Computed values

wurtzite-structure Al₀.₇₅Sc₀.₂₅N with 16.7% of its cation sites occupied by Ga, (0001) film at +3% biaxial strain, one quasi-random Al28Sc12Ga8N48 cell by r2SCAN meta-GGA (remark: not checked against measurements) → static relative permittivity ε_r normal to c at constant strain 10.00, static dielectric constant along c at fixed strain 14.03
gaseous Os(OH)3⁻, singlet, anion of: trihydroxoosmium by B2GP-PLYP-D3(BJ)//ωB97X-D3(BJ) (remark: a ground state's spin is unsure) → triplet energy relative to the singlet (without ZPE) 0.28 eV, electronic energy difference E(quintet) − E(singlet) 0.56 eV
initially bare monoclinic HfO2(-111), after adsorbing 6.9 HBr per nm², reaction HBr(g) → HBr(surface, split or whole), 1.31 nm² cell by RPBE//r²SCAN+rVV10 (remark: not checked against measurements; a rebuilt layer, which a real surface needn't reach) → average ΔE of reaction over the coverage range from zero to the present coverage -0.59 eV, average reaction energy from 5.3 per nm² to this coverage -0.08 eV
the reaction MoCp2* → Mo(Cp)* + (Cp)* on Si-terminated Mo3Si(110) by rev-vdW-DF2 (remark: this method missed its lab check) → intrinsic activation energy of the surface step, from the adsorbed reactant 0.24 eV
GaAs (F-43m), interstitial Cu at the antiphase boundary on (110), after sliding sideways from the ideal structure, charge +1, relative to its lowest site in the bulk by r²SCAN (VASP) (remark: not checked against measurements) → relative energy of the site adjacent to 3 As and 3 Ga atoms at a distance of 3.0 Å from the middle of the fault 0.034 eV, relative energy of the site adjacent to 3 As and 3 Ga atoms at a distance of 3.8 Å from the middle of the fault 0.045 eV, relative energy of the site adjacent to 3 As and 3 Ga atoms at a distance of 4.1 Å from the middle of the fault -0.022 eV, site energy at 5.0 Å from the fault center with 4 As neighbors -0.028 eV, relative energy of the site adjacent to 3 As and 3 Ga atoms at a distance of 5.0 Å from the middle of the fault -0.010 eV, site energy at 7.0 Å from the fault center with 4 As neighbors 0.005 eV
elementary step CH₂N* + * → HCN* + H* on θ-CuAl₂(001) with Al termination by harmonic transition-state theory on RPBE//rev-vdW-DF2 (remark: the surface itself rearranges) → log10(k_f/s⁻¹) at 200 °C 0.7, log10(k_f/s⁻¹) at 300 °C 2.9, log10(k_f/s⁻¹) at 400 °C 4.5, 300 °C reverse rate constant per site at unit coverages, log10(k/s⁻¹) 9.5
the reaction BN(C(CH3)(NCH3))(CH3)* → Me-amd* + B* on Ru(10-11), Me-amd: N,N'-dimethylacetamidinate by r²SCAN+rVV10//rev-vdW-DF2 (remark: the same calculation in rev-vdW-DF2 missed its lab check) → intrinsic activation energy of the surface step, from the adsorbed reactant 0.93 eV
the gas-phase dissociative electron attachment e⁻ + W(vinyl)F5 → WF5⁻ + C2H3 by B2GP-PLYP-D3(BJ)//ωB97X-D3(BJ) (remark: not checked against measurements) → reaction threshold energy from thermochemistry at 0 K 0.23 eV
aluminum-doped 4H-SiC (P6_3mc) containing 1.3×10²¹ cm⁻³ of substitutional Al_C (2.78% of that sublattice), periodic array of neutral dopants, site beside 4 Si (quasi-cubic), at the undoped r2SCAN lattice, site symmetry 3m, no spin-orbit coupling by TASK on r²SCAN geometries (remark: not checked against measurements; another form is close in energy, and other methods may prefer it) → ΔE_VBM (doped − undoped, lowest sublevel, maj. spin) -0.178 eV, weight of the valence band maximum (VBM) state in its lowest split level, majority spin 78 %, energy of the second-lowest majority-spin VBM-derived level relative to the undoped VBM 1.455 eV, share of the valence-band-edge spectral weight in its second-lowest split component (majority spin) 15 %
LaF3(0001), ligand transfer F* + HCl → Cl* + HF, which hands Cl to a top La atom (originally bonded to 9 F), 1.33 nm² cell by r²SCAN+rVV10 → chlorine-lanthanum distance in the transition-state geometry, for the bond that forms 3.59 angstrom, hydrogen-fluorine distance in the transition-state geometry, for the bond that forms 1.07 angstrom, H-Cl separation at the saddle point (bond broken in the reaction) 1.61 angstrom, F-La interatomic distance at the saddle point, shorter of two bonds the reaction breaks 2.51 angstrom, F–La distance at the saddle point, longer of two bonds broken by the reaction 2.87 angstrom, lower bound on ν‡, the imaginary frequency at the saddle point 57 cm⁻¹
Si–Ge oxidation by H₂O₂(aq) in SiGe modeled as the Si(OH)₃-GeH₃ cluster, 3 further explicit waters, etchant at 1 mol/L, multistep oxidation by B3LYP-D4/C-PCM (remark: this method missed its lab check; ωB97M-V's barriers for Ge and SiGe are far above those from measured etch rates) → rise in G at 25 °C evaluated between the same two points as the ωB97M-V barrier 80.0 kJ/mol
amorphous SiO₂ with 4.1 OH/nm², reaction AcOH → OAc* + H* (by O-H scission, opening one of the surface's Si-O bonds; AcOH = acetic acid), 1.45 nm² cell by r²SCAN+rVV10 (remark: one patch of a glass that a learned potential made; the slab has a lower form) → H–O separation at the saddle point for the bond that forms 1.02 angstrom, O–Si separation at the saddle point for the bond that forms 2.31 angstrom, d_TS(O–H) of the bond cleaved in the reaction 1.55 angstrom, d_TS(O–Si) of the bond cleaved in the reaction 1.78 angstrom, lower bound on the magnitude of the imaginary vibrational frequency at the transition state 157 cm⁻¹
AlMe2Cl adsorbed on GaN(10-10), with one NH2 on each top Ga and one H on each top N, coverage 1.01 per nm², intact by HSE06-D3//r²SCAN+rVV10 (remark: not checked against measurements) → binding energy relative to ½ (Me2AlCl)2 in the gas phase (negative = more stable than the free molecule) -1.37 eV
the gas-phase dissociative electron attachment e⁻ + C2H5 → CH3CH⁻ + H, parent molecule: ethyl radical by ωB97M-V//ωB97X-D3(BJ) (remark: not checked against measurements) → reaction threshold energy from thermochemistry at 0 K 4.23 eV
cubic C (Fd3̄m, No. 227), Mo_C defect, charge +1, 1 unpaired electron, no free-carrier scattering, 1e20 defects/cm³ by HSE06 (partly with r²SCAN force constants) + T-matrix and Boltzmann transport (remark: the same calculation in r2SCAN missed its lab check on dopants that give free carriers; leaves out scattering by the defect's spin or reorientation; rough, as its electronic state depends on the k-points) → phonon thermal conductivity degradation (T = 300 K) 87 %, increase in thermal resistivity at 300 K 2.6 m K/kW
solid ZrF₄ (C2/c), etch reaction ZrF4(s) + 3 CF3COOH(g) → ZrF(CF3COO)3(g) + 3 HF(g) by r²SCAN+rVV10 → overall ΔE per removed atom 3.13 eV
H interstitial near the m-HfO₂(001)/a-SiO₂ interface, 2.3 Å into the monoclinic HfO2 from interface 2, bonded to 1 O at charge +1, bonded to 2 Hf at charge -1 by r2SCAN meta-GGA (remark: one site in one model; shallow levels aren't counted; its depth differs with its charge) → stable charge q for E_F at the VBM of monoclinic HfO₂ 1 e, lowest-energy charge state with E_F at the CBM of monoclinic HfO₂ -1 e
cubic Rh (Fm3̄m, No. 225), freestanding 1.75-nm-thick (110)-oriented thin film, 13 atomic layers, 300 K, current along [1-10] by PBEsol on rescaled r²SCAN geometries (remark: not checked against measurements; functionals differ widely on its moments) → G_ball/W (ΔE_F = -0.2 eV) 37.1 G₀/nm, G_ball/W (ΔE_F = -0.1 eV) 38.6 G₀/nm, G_ball/W (ΔE_F = +0.1 eV) 38.1 G₀/nm, G_ball/W (ΔE_F = +0.2 eV) 41.2 G₀/nm
H2O/2OH defect from one additional water molecule in amorphous In-Ga-Zn-O (cation composition 1:3:2), at a site beside a void where it rests at charge 0 as two hydroxyls, with O bonded to Zn at 2.09 Å, In at 2.27 Å, In at 2.31 Å, and O bonded to Ga at 2.00 Å, Ga at 2.05 Å, Fermi level at the conduction band minimum, against water vapour by HSE06 (relaxed in HSE06) (remark: a learned potential made the glass; not checked against measurements, and a related check on crystals missed; without dispersion; one site in one model) → charged-state formation energy (q = 0) -0.43 eV
the gas-phase dissociative electron attachment e⁻ + MoO2I2 → MoO2I⁻ + I by PBE0-D3(BJ)//ωB97X-D3(BJ) (remark: not checked against measurements) → reaction threshold energy from thermochemistry at 0 K 0.25 eV
a-Si₃N₄ with an areal density of 4.3 per nm² for NH₂ and 4.3 per nm² for NH, reaction N-H* + HfCp2Me2 → N-Hf(C5H5)2Me* + CH4 (HfCp2Me2 = bis(cyclopentadienyl)dimethylhafnium) at a full inhibitor layer of acetic acid (bound by AcOH + NH2* → C2H3O2* + NH3; 4.3 per nm²), less one molecule per cell,, 1.16 nm² cell, gas at 10 Pa by transition-state theory on rev-vdW-DF2//r²SCAN+rVV10 (remark: not checked against measurements; its edge-sharing tetrahedra may be unusually reactive; one patch of a glass that a learned potential made; the slab has a lower form; with estimated vibrations) → Arrhenius activation energy of the reaction from the adsorbed state at 250 °C 1.62 eV, log10 of the forward rate constant from the adsorbed state (s⁻¹) at 250 °C -5.0, log10 k_r (reverse reaction, k_r in s⁻¹) at 250 °C -9.2, log10 of the reactive sticking coefficient at 250 °C -16.1
single Ru adatom on the Cu(100) surface alloy with 25 at.% In in the outermost layer by RPBE (remark: the same calculation in r2SCAN+rVV10 missed its lab check on metal adatoms; the adatom is metastable, as it's lower once it enters or rearranges the surface; the added element's arrangement is assumed) → E_ads (vs. isolated atom, negative = bound) -3.181 eV
the gas-phase dissociative ionization e⁻ + SiCl3(NH2) → SiCl2(NH2) + Cl⁺ + 2 e⁻ by r²SCAN-D4//ωB97X-D3(BJ) (remark: not checked against measurements) → reaction threshold energy from thermochemistry at 0 K 17.64 eV
H₂S bound to hydroxylated monoclinic ZrO₂(1̄11), areal density of bridging OH 4.5/nm², coverage 0.75 per nm², reacted: split into SH (on Zr) and H (on O), 1 S-H bond opened by ωB97M-V//r²SCAN+rVV10 (remark: not checked against measurements; other products may be lower) → E_ads for reactive adsorption from the gas phase (negative if exothermic) -1.20 eV